harmonic transition-state theory on r2SCAN+rVV10//rev-vdW-DF2 predicts that the reaction CH3OH* → CH3* + OH* on Mo(110) precovered with 1.1 PhMe per nm² (A = 1.75 nm²) (remark: the same calculation in rev-vdW-DF2 missed its lab check on clean surfaces' barriers) has a log10(kf/s⁻¹) at 200 °C of 5.0, a log10(kf/s⁻¹) at 300 °C of 6.5, a log10(kf/s⁻¹) at 400 °C of 7.6 and a base-10 logarithm of the per-site reverse rate constant in s⁻¹ at 300 °C and unit coverages of -12.8.
transition-state theory on r2SCAN+rVV10 gives the reaction As-Se + HF → As-F + H-Se of one molecule with one As-Se bond in amorphous As2Se3 (at one 2.4 Å bond picked as typical, with the attacked As bonded to 3 Se, and the leaving Se to 2 As at an angle of 100° to the bond) (remark: not checked against measurements; a learned potential made the glass; may be several orders of magnitude too high; the highest of 2 saddles; no tunnelling or back reaction) a log10 of the rate constant in s⁻¹ from the pre-reaction complex at 25 °C of -11.3 and a log₁₀ k_eff (effective rate per bond in s⁻¹, equilibrium with 1 bar gas, 25 °C) of -11.7.
transition-state theory with Eckart tunneling on r2SCAN-D4//ωB97X-D3(BJ) predicts that the gas-phase protolysis GeH3OH + H2O → GeH2(OH)2 + H2 (remark: the same calculation in ωB97M-V missed its lab check on rates) has a log10(k∞/cm³ molecule⁻¹ s⁻¹) at 100 °C of -33.2, a log10(k∞/cm³ molecule⁻¹ s⁻¹) at 200 °C of -29.1, a log10(k∞/cm³ molecule⁻¹ s⁻¹) at 300 °C of -26.4 and a log10(k∞/cm³ molecule⁻¹ s⁻¹) at 400 °C of -24.4.
binary-encounter-Bethe (BEB) theory on G0W0 levels//ωB97X-D3(BJ) gives gaseous MgCl(NEtMe) (name: chloro(ethylmethylamido)magnesium) (remark: not checked against measurements) a total electron-impact ionization cross section Q_ion(50 eV) of 17.1 Å², a total electron-impact ionization cross section Q_ion(70 eV) of 17.7 Å², a total electron-impact ionization cross section Q_ion(100 eV) of 17.0 Å², a total electron-impact ionization cross section Q_ion(200 eV) of 13.1 Å², a total electron-impact ionization cross section Q_ion(500 eV) of 7.53 Å² and a total electron-impact ionization cross section Q_ion(1000 eV) of 4.52 Å².
r2SCAN on HSE06 geometries gives a sulfur–beryllium defect pair (S_{C}–Be_{C}) in cubic diamond (carbon) (charge -1, spin 1/2, about Cs symmetry, nucleus: C with 4 C at 1.53 to 1.56 Å, 2.48 Å from the atom with the most spin, mean of 2 alike) a Voronoi spin population of the atom of 0.022 electrons.
B2GP-PLYP-D3(BJ)//ωB97X-D3(BJ) gives the gas-phase dissociative ionization e⁻ + AsH2(hmds) → AsH(hmds)⁺ + H + 2 e⁻ (hmds: bis(trimethylsilyl)amido) (remark: not checked against measurements) a reaction threshold energy from thermochemistry at 0 K of 9.34 eV.
r²SCAN predicts that an O atom (bonded to 3 Ga; 3.65 Å from the defect) at an O vacancy holding two H (charge 0; as two H on metals; the missing O was bonded to 3 Ga; nearest metals Ga at 1.9 Å, Ga at 2.2 Å, Ga at 2.6 Å, Ga at 2.7 Å and Ga at 2.9 Å) in Ga₂O₃ in the amorphous state (remark: not checked against measurements; a learned potential made the glass; with the core hole its sign may differ) has an initial-state O 1s core-level shift (CLS) from the mean O binding energy in the defect-free film of -0.15 eV and an initial-state oxygen 1s core-electron binding energy minus that of the same atom without the defect of 0.22 eV.
rev-vdW-DF2 gives the reaction Mo(N(CH3)2)4* → Mo(N(CH3)2)3* + N(CH3)2* on Si-terminated tetragonal MoSi2(112) precovered with 1.2 N(CH3)2 per nm² (1.65 nm² cell) (remark: this method puts whole depositions too far uphill) a surface reaction energy ΔE, each adsorbate in its own cell of -2.42 eV.
HSE06//r2SCAN+rVV10 predicts that surface-hydroxylated m-ZrO₂(1̄11) having 4.5 bridging hydroxyls (OH) per nm² and then taking up 3.0 HCl/nm² (cell area 1.33 nm²) (remark: a rebuilt layer, which a real surface needn't reach) has a VBM of the upper half of the slab vs. vacuum of -8.13 eV and a local LUMO energy in the slab's upper half (vacuum level as zero) of -2.84 eV.
r2SCAN ΔSCF on HSE06 geometries gives an In atom (bonded to 1 H at 2.05 Å and 5 O at 2.09 to 2.30 Å; bonded to the added H; 1.1 Å into the amorphous In3GaZn2O8 from the interface) at an O vacancy with added H (charge +1; 0.8 Å into the amorphous In3GaZn2O8 from the interface) in a stack of a-Al₂O₃/a-In₃GaZn₂O₈ stack (remark: atoms' shifts narrowly missed their lab check; one small model of the interface) an In 3d binding energy shift with respect to the same atom without the defect of 0.49 eV.
r2SCAN on HSE06 geometries predicts that a sulfur–carbon defect pair (S_{O}–C_{O}) in alpha-quartz silica (P3₂21) (charge +1, spin 1/2, about C1 symmetry, nucleus: C with 1 S at 1.76 Å and 2 Si at 1.86 Å, part of the defect and with the most spin) has a Voronoi spin population of the atom of 0.727 electrons.
rev-vdW-DF2 on r2SCAN+rVV10 geometries predicts that the reaction Ge-Ge + H2 → Ge-H + H-Ge of one molecule with one Ge-Ge bond in amorphous GeSe (at one 2.7 Å bond picked for a low transition state, with the attacked Ge bonded to 3 Se and 1 Ge, and the leaving Ge to 2 Se and 2 Ge at angles of 101°, 113° and 127° to the bond) (remark: not checked against measurements; a learned potential made the glass; other bonds change too) has an energy of the molecular precursor state relative to the gas-phase molecule plus the empty glass of 0.45 eV.